First-principles data

bare Cu(111), H2O adsorbed on a full inhibitor layer of 2,2,6,6-tetramethyl-3,5-heptanedione (enol) (bound by Hthd → C11H19O2* + ½ H2; 1.3 per nm²), 1.48 nm² cell by rev-vdW-DF2//r²SCAN+rVV10 (remark: r2SCAN+rVV10 missed its lab check on layers' densities and losses; includes a rearrangement of the surface) => molecular adsorption energy (negative if bound) -0.69 eV
an adlayer of atomic H on Hf/N-terminated HfN(100), 1.03 nm² cell by rev-vdW-DF2 (remark: not checked against measurements; lies above a mixture of thinner and denser layers in rev-vdW-DF2; the program warned about an electronic state) => mean energy of formation per adsorbate from H2(g) at 7.8 per nm² -0.20 eV